Simulation summary

According to PW91, cubic BeCo (Pm3̄m) has a D(E) averaged from about 0.4 eV below to about 0.4 eV above EF of 0.889 states/eV per atom, a spin polarization near the Fermi level of -22.14 % and a maximum spin magnetic moment on a single atom of 0.207 μB.
According to WC, a neutral missing indium atom (site 3 of 3) in orthorhombic ScInN₂ (Pmm2) (24-atom cell, chemical potentials of the pure elements) (remark: doubtful: it includes the strain energy of another functional's geometry) has an E_f of 4.66 eV.
According to r2SCAN, a neutral Pt vacancy (6-fold site) in Pt2HgSe3 (P-3m1) (36-atom cell, from the pure elements) (remark: doubtful: it includes the strain energy of another functional's geometry) has an E_f of 0.98 eV.
According to HSE06, an ultrathin sheet of AlP has a conduction band minimum below the vacuum level of 2.62 eV.